DFT results

| Formula | Space group | System | measured | Method | Result |
|---|---|---|---|---|---|
| Ti2PtAuIn2 | P-6m2 | - | - | LDA | density of states within about 0.2 eV of the Fermi level 0.779 states/eV per atom |
| tetragonal PbSe2 | #140 | at 1.5 GPa | - | GGA-PBEsol | volume 25 Å³ per atom |
| tetragonal SnPb5C2 | #82 | - | - | GGA-PBEsol | formation energy 1.0 eV per atom |
| 2H-WS2 | P63/mmc | - | band gap = 1.35 eV (2H, single crystal, 300 K, indirect, optical absorption) | B3LYP | calculated band gap 2.1 eV |